Computed values

- NaSc4P4 (space group I4/mmm): DFT-r2SCAN formation energy -1.4 eV per atom
- Ba2PbHfO6 (space group Fm-3m): DFT-r2SCAN formation energy -2.8 eV per atom
- SiS4 (space group I41/amd): r2SCAN+rVV10 formation energy -0.3 eV per atom
- Lu3Sn2Ge3 (space group Cmcm): r2SCAN+rVV10 formation energy -0.7 eV per atom
- SnO (space group Cmcm): r2SCAN+rVV10 formation energy -1.4 eV per atom [lab value: SnO (romarchite, P4/nmm): formation enthalpy = -285.8 kJ/mol]
- CaTl2Pb (space group P4/mmm): DFT-PBEsol formation energy -0.3 eV per atom
- PbAl2Te3 (space group P-3m1): rVV10 formation energy -0.3 eV per atom
- Na2AgAuF4 (space group P2/m): DFT-r2SCAN formation energy -2.0 eV per atom
- Cd3ZrSe2Cl6 (space group P2): HSE06+D3 formation energy -1.4 eV per atom
- MgTlSb (space group Pnma): r2SCAN+rVV10 formation energy -0.3 eV per atom
- sodium hydride (space group P63/mmc): r2SCAN+rVV10 formation energy -0.3 eV per atom [lab value: NaH (NaCl type, Fm-3m): formation enthalpy = -56.6 kJ/mol (298 K)]
- RbSbCl6 (space group R-3): r2SCAN+rVV10 formation energy -1.4 eV per atom
- Ba5Zr5Ge2S19 (space group P21): r2SCAN+rVV10 formation energy -1.8 eV per atom
- CsLiPbGeO4 (space group Cmc21): DFT-r2SCAN formation energy -1.8 eV per atom
- Hf2TaN4 (space group C2/m): DFT-r2SCAN formation energy -1.7 eV per atom
- LiAsSe2 (space group Cc): DFT-HSE06 formation energy -0.6 eV per atom
- delafossite AuAlO2 (space group R-3m): vdW-DF-cx formation energy -2.0 eV per atom
- spinel mercury chromite: r2SCAN+U formation energy -1.8 eV per atom
- Sn3SeS2 (space group P21/m): vdW-DF-cx formation energy -0.5 eV per atom
- BPH2 (space group P3m1): r2SCAN+rVV10 formation energy -0.3 eV per atom
- MgThN2 (space group I41/amd): DFT-r2SCAN formation energy -1.3 eV per atom
- KBa2H2I3 (space group I4/mmm): DFT-r2SCAN formation energy -1.5 eV per atom
- Pt2HgZn (space group P4/mmm): DFT-PBE formation energy -0.3 eV per atom
- Li2PdPt (space group P-6m2): DFT-PBE formation energy -0.5 eV per atom
- calcium metatantalate (space group Pmc21): DFT-PBEsol formation energy -3.1 eV per atom
- Ca2TiGeO6 (space group R-3): DFT-PBEsol formation energy -2.8 eV per atom
- Li5TiP3 (space group Imm2): r2SCAN+rVV10 formation energy -0.9 eV per atom
- NaHgAs (space group Pbcm): r2SCAN+rVV10 formation energy -0.3 eV per atom
- YGaSb2O8 (space group P2/c): DFT-HSE06 formation energy -2.0 eV per atom
- Sr4Au3 (space group I-43d): DFT-r2SCAN formation energy -0.7 eV per atom
- BaNdO(BO3) (space group P-6m2): DFT-r2SCAN formation energy -3.2 eV per atom
- KBaAu4 (space group P6/mmm): r2SCAN+rVV10 formation energy -0.5 eV per atom